Computed values

According to r²SCAN+rVV10, a Si(100) [Fd-3m]/KHoS2(10-11) [R-3m] junction has a work of separation per unit area of 1.09 J/m2, a d_min (film–substrate) of 2.22 Å and an interface dipole (ID) of 2.25 eV. At the r²SCAN+rVV10 level, a La2O3(0001) [P-3m1]/Si3N4(0001) [P63/m] junction shows a work of separation per unit area of 3.20 J/m2, a d_min (film–substrate) of 1.68 Å and an interface dipole (ID) of -2.21 eV. At the r²SCAN+rVV10 level, a BeS(110) [F-43m]/Ge(110) [Fd-3m] junction shows a work of separation per unit area of 0.744 J/m2, a d_min (film–substrate) of 2.31 Å and an interface dipole (ID) of 0.134 eV. According to r²SCAN+rVV10, a Pt(100) [Fm-3m]/CoAl(100) [Pm-3m] junction, coincidence cell 3 has a work of separation per unit area of 6.75 J/m2, a d_min (film–substrate) of 2.54 Å and a work function difference (Pt minus CoAl) of 1.76 eV. At the r²SCAN+rVV10 level, a La2Hf2O7(110) [Fd-3m]/K2Se(110) [Fm-3m] junction shows a work of separation per unit area of 0.569 J/m2, a d_min (film–substrate) of 2.63 Å and an interface dipole (ID) of -0.121 eV. At the r²SCAN+rVV10 level, a NiAl(110) [Pm-3m]/LuMg(100) [Pm-3m] junction shows a work of separation per unit area of 2.84 J/m2, a d_min (film–substrate) of 2.58 Å and a work function difference (NiAl minus LuMg) of 1.62 eV. According to r²SCAN+rVV10, a B6As(10-11) [R-3m]/InP(110) [F-43m] junction has a work of separation per unit area of 2.02 J/m2, a d_min (film–substrate) of 2.03 Å and an interface dipole (ID) of 0.898 eV. According to r²SCAN+rVV10, an Ag(100) [Fm-3m]/Pt3Si(11-1) [C2/m] junction, coincidence cell 2 has a work of separation per unit area of 2.65 J/m2, a d_min (film–substrate) of 2.65 Å and a work function difference (Ag minus Pt3Si) of -1.05 eV. According to r²SCAN+rVV10, a Na(110) [Im-3m]/Co2MnSn(110) [Fm-3m] junction has a work of separation per unit area of 1.19 J/m2, a d_min (film–substrate) of 2.85 Å and a work function difference (Na minus Co2MnSn) of -1.59 eV. According to r²SCAN+rVV10, a NaTmS2(0001) [R-3m]/CeO2(111) [Fm-3m] junction has a work of separation per unit area of 0.538 J/m2, a d_min (film–substrate) of 2.62 Å and an interface dipole (ID) of -1.56 eV. According to r²SCAN+rVV10, a PtSi(011) [Pnma]/Rh(111) [Fm-3m] junction, coincidence cell 2 has a work of separation per unit area of 3.77 J/m2, a d_min (film–substrate) of 2.20 Å and a work function difference (PtSi minus Rh) of -0.125 eV. According to r²SCAN+rVV10, a ScAl3(100) [Pm-3m]/ScPO4(110) [I41/amd] junction (remark: this method failed a lab check: work of separation) has a work of separation per unit area of 0.878 J/m2.